First-principles data

With DFT (r2SCAN), we obtain for cubic Tm<sub>3</sub>ScNi<sub>8</sub>Sn<sub>4</sub> [#221] (remark: 4f moments left out) a magnetic moment of 0.00 Bohr magnetons per atom. With r2SCAN+rVV10, we obtain for tetragonal HfTiCu [#107] a magnetic moment of 0.00 Bohr magnetons per atom.